First-principles data

At the optB88-vdW level, ThY [P4/mmm] (remark: doubtful) shows a mixing energy relative to Th and Y in the Fm-3m structure of 14.99 meV per atom.